First-principles data

titanium carbide (TiC) (Fm-3m, cubic), rhenium impurity atoms dissolved, element-rich limits at μ<sub>i</sub> = μ<sub>i</sub>(pure element) or where a vacancy formation energy reaches zero, other compounds neglected
functional: RPBE on r2SCAN geometries
remark: not checked against measurements
equilibrium interstitial diffusion activation energy Q in the Ti-rich limit, measured from its lowest-energy site: 9.12 eV
equilibrium interstitial diffusion activation energy Q in the C-rich limit, measured from its lowest-energy site: 9.62 eV

gallium arsenide (GaAs), argon hopping between interstitial positions, path: the lowest for long-range travel, charge 0
functional: HSE06
migration energy barrier: 1.03 eV

amorphous Ga-Zn mixed oxide with a molar Ga-to-Zn ratio of 1:5, O atom (of a hydroxyl; neighbours Ga at 1.89 Å (which has 4 O), Zn at 2.10 Å (3 O), Zn at 2.44 Å (5 O); H at 0.995 Å; 1.0 Å from the defect) at an O vacancy holding two H (charge +2; as one H on metal and a hydroxyl; the missing O was bonded to 4 Zn; nearest metals Zn at 1.9 Å, Zn at 2.0 Å, Zn at 2.4 Å, Zn at 2.7 Å and Zn at 3.5 Å)
functional: r2SCAN ΔSCF
remark: a learned potential made the glass; without the cell's charged background, about 0.2 eV higher per unit of positive charge
O 1s core-level binding energy shift relative to the O average in the defect-free film: 1.55 eV

InGaZnO4 (P2/m), F on O's site next to interstitial F, with its cations ordered, on the O site with 2 Ga + 2 Zn neighbours at a mean 1.99 Å, net spin 2 μB at charge +2 and 1 μB at charge +1, in a metastable form at charge +1
functional: HISS
remark: from an extrapolated curve; such values missed their lab check
E<sub>rel</sub> (q = +2, from the q = +1 geometry): 1.33 eV
S (q = +2, from the q = +1 geometry): 40